Simulation summary

Calculations on vacancy-assisted Au migration in hexagonal TaSi₂ (P6₂22, hexagonal) (substitutional on the Ta site, paired with V_Ta) with optB86b-vdW on r²SCAN geometries (remark: not checked against measurements; an upper bound; activation energies built on it missed their lab check) yield a migration barrier (along [010]) of 5.12 eV, a upper bound on the migration barrier (within the (100) plane) of 5.26 eV, a upper bound on the migration barrier (in all three dimensions) of 5.33 eV and a top of the highest hop in which the guest moves (above the lowest guest-vacancy pair) of 4.33 eV.
Calculations on the La adatom on the Si-terminated LaSi₂(112) surface (ThSi₂ structure) (unreconstructed, termination with the lowest surface energy) with RPBE (remark: the same calculation in r2SCAN missed its lab check on pure metals' adatoms; a lower path may exist; uses lower magnetic states in which it wasn't relaxed; this ideal face wouldn't be stable in equilibrium) yield a migration barrier (along [-110]) of 2.95 eV and an activation energy of diffusion, formation plus migration (along [-110], stoichiometric crystal at 300 °C) of 5.77 eV.
Calculations on interstitial W (Wᵢ) diffusion in trigonal Nb₂N (P3̄1m, trigonal) with HSE06 on r²SCAN geometries (remark: not checked against measurements; a lower, disordered structure isn't counted; a lower path may be missing; a hybrid on so coarse a k-mesh is unreliable in a metal) yield a migration barrier (within the (001) plane) of 1.48 eV.
Calculations on diffusion of the interstitial H along the Σ5 (310)[001] symmetric tilt grain boundary in CsCl-type RhAl with PBEsol (remark: not checked against measurements) yield a migration barrier (along [001]) of 0.24 eV, a migration barrier (along [1-30]) of 1.20 eV, a migration barrier in the easiest direction minus the bulk's of -0.12 eV and a migration barrier in the easiest direction minus the bulk's, plus the segregation energy of -1.54 eV.
With RPBE, we obtain for diffusion of the Ni self-interstitial along the Σ9 (221)[1-10] symmetric tilt grain boundary in CsCl-type NiAl (remark: not checked against measurements; a path might leave an antisite behind) a migration barrier (along [1-10]) of 1.47 eV.
With PBEsol on r²SCAN geometries, we obtain for vacancy-assisted Co migration in orthorhombic NiSi (Pnma, orthorhombic) (at a Si lattice site with a paired Si vacancy, cell axes ordered b < a < c) (remark: not checked against measurements; an upper bound; activation energies built on it missed their lab check) a migration barrier (along [010]) of 0.61 eV, a upper bound on the migration barrier (in all three dimensions) of 1.58 eV and a top of the highest hop in which the guest moves (above the lowest guest-vacancy pair) of 0.46 eV.
With RPBE on r²SCAN geometries, we obtain for Na migration by the vacancy mechanism in Ti5Si3 (P63/mcm) (on Ti's site, paired with a vacancy of Ti) (remark: not checked against measurements; activation energies built on it missed their lab check) a migration barrier (along [001]) of 2.58 eV, a upper bound on the migration barrier (in all three dimensions) of 3.16 eV and a top of the highest hop in which the guest moves (above the lowest guest-vacancy pair) of 1.08 eV.
With PBEsol, we obtain for Ti migration by the interstitial mechanism in monoclinic HfO2 (P21/c) (path: the lowest for long-range travel along one line, charge +2) (remark: a change of spin could lower the barrier; not checked against measurements) a migration barrier of 2.74 eV, a migration volume (positive if pressure raises the barrier) of 11.1 Å³, a slope of the migration barrier with tensile biaxial strain in the (001) plane of -98 meV/% and a slope of the migration barrier with tensile strain under uniaxial stress along [100] of -93 meV/%.
With PBEsol, we obtain for interstitial Si in CaSi (Cmcm) (remark: the same calculation in r2SCAN missed its lab check on diffusion in compounds; a lower path may exist) a migration barrier (along a) of 0.33 eV, an activation energy of diffusion, formation plus migration (along a, stoichiometric crystal at 300 °C) of 2.77 eV, a migration barrier (along b) of 0.33 eV, an activation energy of diffusion, formation plus migration (along b, stoichiometric crystal at 300 °C) of 2.77 eV, a migration barrier (along c) of 0.11 eV and an activation energy of diffusion, formation plus migration (along c, stoichiometric crystal at 300 °C) of 2.55 eV.
Calculations on diffusion of the Al vacancy along the (101)[010] symmetric tilt grain boundary in θ-CuAl2 with r2SCAN (remark: not checked against measurements; a lower structure of the clean boundary exists) yield a migration barrier (along [010]) of 0.69 eV, a migration barrier (along [-101]) of 0.69 eV, a migration barrier in the easiest direction minus the bulk's of 0.14 eV and a migration barrier in the easiest direction minus the bulk's, plus the segregation energy of -0.36 eV.
With PBEsol, we obtain for diffusion of the Zn_{Ti}-Va_{Ti} complex in α-Ti (path: the lowest for long-range travel within one plane) a migration barrier of 0.79 eV.
With PBEsol on r²SCAN geometries, we obtain for interstitial Li (Liᵢ) diffusion in trigonal Ta₂N (P3̄1m, trigonal) (remark: not checked against measurements) a migration barrier (within the (001) plane) of 1.60 eV, a migration barrier (in all three dimensions) of 1.81 eV and a solution energy at the highest saddle (against bulk Li) of 5.68 eV.